crystal, symmetry, system, method, remark, result, observed
Hf2V2CN3, "P4/mmm, #123", -, PBEsol, -, density 10.39 g/cm3; average nearest-neighbour interatomic distance 2.164 Å; unit cell dimension a 4.329 Å; unit-cell edge length c 4.374 Å; average distance from the V site to its 6 nearest neighbors 2.172 Å, -
Mn2P, I4/mcm, +1.2% shear strain between [001] and [110], PET-OMAD-S (machine-learned potential), without LO-TO splitting, ω_max(Γ) 549 cm^-1, -
HfTiIn, "P4/nmm, #129", -, PBEsol, -, volume per atom 20.7 Å3/atom, -
D022 NbAl3, "I4/mmm, #139", ε_biax = -0.8% in the (110) plane, MACE-MPA-0 (machine-learned potential), -, wavenumber of the lowest-lying optical phonon at the Brillouin zone centre (negative if imaginary) 198.0 cm^-1, -
Ba3GeO, "Imma, #74", -, MACE-MPA-0 (machine-learned potential), -, formation enthalpy -1.34 eV/atom, -
Mg2As2S4BrCl, "Cm, #8", -, HSE06, -, polycrystalline shear wave velocity 2.378 km/s; Debye temperature from elastic constants 275.6 K, -
InBP2, "R3m, #160", uniaxial strain ε = +1.2% along [1-100], HSE06, -, calculated min. direct gap 0.809 eV, -
NaLiTe, "P4/nmm, #129", -, PBEsol, -, bulk elastic modulus 25 GPa, -
YVO4, I41/amd, -, HSE06, -, calculated band gap E_g 4.49 eV, band gap = 3.8 eV
Ca4CoCuAg2N2, "I4/mmm, #139", cell parameters taken from Sr4CoCuAg2N2, PBEsol, -, magnetic moment 0.08 Bohr magnetons per atom, -
Ag3Cd, "Pm-3m, #221", -, WC, without LO-TO splitting, ω_max(Γ) 171 cm^-1, -
CaNi2SiAs, "I4mm, #107", -, HSE06, -, volume per atom 15.6 Å3/atom, -
BiSbAlS4Br, Cm, -1.6% biaxial strain in the (001) plane, HSE06+D3(BJ), -, calculated band gap E_g 2.13 eV, -
V2Pd, "P4/nmm, #129", at 2 GPa, r2SCAN, -, unit cell dimension a 2.961 Å; unit-cell edge length c 9.349 Å; density 8.439 g/cm3; average nearest-neighbour interatomic distance 2.561 Å, -
Ru2B, "Pnnm, #58", -, r²SCAN+SOC, -, volume per atom 11.7 Å3/atom, -
Cd3HgSTe3, "Pm, #6", -, PBEsol, -, wavenumber of the lowest-lying optical phonon at the Brillouin zone centre (negative if imaginary) 20.37 cm^-1, -
NbTi2AlB, "P4/mmm, #123", -, r2SCAN, -, density 4.787 g/cm3; average nearest-neighbour interatomic distance 2.308 Å; unit cell dimension a 4.239 Å; unit-cell edge length c 4.370 Å; average distance from the Nb site to its 2 nearest neighbors 2.185 Å, -
WRhPtNi, I-4m2, -, optB86b-vdW, -, volume per atom 13.7 Å3/atom, -
MgNiP, "P-6m2, #187", -, HSE06, -, volume per atom 14.5 Å3/atom, -
InBiO2, R-3m, -, LDA, -, wavenumber of the lowest-lying optical phonon at the Brillouin zone centre (negative if imaginary) 58.23 cm^-1, -
CuSnBi, "P6_3mc, #186", -, r2SCAN, without LO-TO splitting, ω_max(Γ) 171 cm^-1, -
MgCu4P2, P42/mnm, -, r2SCAN, -, formation enthalpy -0.26 eV/atom, -
Hf3AlN2, "Immm, #71", -, vdW-DF3-opt2, -, DOS within ~0.2 eV of E_F 0.298 states/eV per atom, -
Li2CuBi, "Cmcm, #63", -, HSE06, without LO-TO splitting, ω_max(Γ) 348 cm^-1, -
ZrNi2P2, "I4/mmm, #139", ε_biax = -1% in the (100) plane, PBEsol, -, wavenumber of the lowest-lying optical phonon at the Brillouin zone centre (negative if imaginary) 159.8 cm^-1, -
Sc5SbBi4, "Immm, #71", -, LDA, -, calculated band gap E_g 0.00 eV, -
Sc3Cu2Al, "P4/mmm, #123", -, PET-OMAD-S (machine-learned potential), -, volume per atom 17.3 Å3/atom, -
Ca2Ni, I4/mcm, on the lattice of Ca2Rh, r2SCAN, -, DOS within ~0.2 eV of E_F 0.621 states/eV per atom; free-carrier plasma energy averaged over all directions 3.094 eV; intraband plasma energy for polarisation parallel to the basal plane 2.945 eV; ω_p ∥ c 3.373 eV; direction-averaged ρλ 21.31 10⁻¹⁶ Ω m²; ab-plane ρ × λ 23.08 10⁻¹⁶ Ω m², -
MgZnS2, P3m1, -, HSE06, -, calculated band gap E_g 3.67 eV, -
Ca2SnGeTe4, "P2/m, #10", -, MS1, -, volume per atom 31.6 Å3/atom, -
PbCdSTe, "Cm, #8", -, PBEsol, -, volume per atom 26.2 Å3/atom, -
LuCoIn5, P4/mmm, -, PBEsol, -, volume per atom 21.0 Å3/atom, -